Calculations on [Ga(H2O)6]³⁺(aq) + C4H13N3(aq) ⇌ [Ga(C4H13N3)(H2O)3]³⁺(aq) + 3 H2O (ligand, in any protonation state: diethylenetriamine) with LC-ωPBE-D3(BJ)/SMD//B3LYP-D4 with no outer waters (remark: the same calculation in ωB97M-V/SMD missed its lab check; the method's mean absolute error on like measurements is 10.4 log units) yield a binding constant expressed as log10 K at 25 °C of 31.7.